DFT results

manganese-doped silicon (Fd-3m) with a substitutional dopant concentration of 7.7×10²⁰ cm⁻³ (1.56 at.%), without spin-orbit coupling, r2SCAN cell size and shape kept as before doping, periodically spaced neutral dopants, local point group -43m by LAK on r²SCAN geometries (remark: not checked against measurements) => shift of the conduction band edge on doping (aligned at the host's cores) 0.044 eV, spectral weight kept by the conduction band edge 86 %, share of the conduction band edge on Mn 12 %, spin splitting of the conduction band edge (minority minus majority) -0.110 eV
AlP (F-43m) with 6.25% of the P atoms replaced by Si (1.5×10²¹ cm⁻³), regularly spaced neutral dopants, constrained to the pristine r2SCAN cell, no SO coupling by LAK on r²SCAN geometries (remark: not checked against measurements; its carriers are neither clearly free nor bound) => shift of the conduction band edge on doping (aligned at the host's cores) 0.068 eV, spectral weight kept by the conduction band edge 99 %, share of the conduction band edge on Si 2.1 %
SiGe (F-43m) with Mn on 3.12% of the Si sites (7.3×10²⁰ cm⁻³), ordered alloy, periodic array of neutral dopants, at the undoped r2SCAN lattice, no spin-orbit coupling by DFT-r2SCAN (remark: not checked against measurements; its carriers are neither clearly free nor bound) => shift of the conduction band edge on doping (aligned at the host's cores) 0.056 eV, spectral weight kept by the conduction band edge 91 %, share of the conduction band edge on Mn 6.5 %, spin splitting of the conduction band edge (minority minus majority) -0.072 eV
BP (F-43m) with Cd replacing 1.56% of the B atoms (6.7×10²⁰ cm⁻³), regularly spaced neutral dopants, constrained to the pristine r2SCAN cell, no SO coupling by LAK on r²SCAN geometries (remark: not checked against measurements; its carriers are neither clearly free nor bound) => shift of the conduction band edge on doping (aligned at the host's cores) 0.034 eV, spectral weight kept by the conduction band edge 96 %, share of the conduction band edge on Cd 1.0 %
3C-SiC (F-43m) with Be on 3.12% of the C sites (1.5×10²¹ cm⁻³), periodic array of neutral dopants, at the undoped r2SCAN lattice, site symmetry -42m, no spin-orbit coupling by TASK on r²SCAN geometries (remark: not checked against measurements; another form is close in energy, and other methods may prefer it) => shift of the conduction band edge on doping (aligned at the host's cores) 0.102 eV, spectral weight kept by the conduction band edge 96 %, share of the conduction band edge on Be 1.8 %, spin splitting of the conduction band edge (minority minus majority) 0.060 eV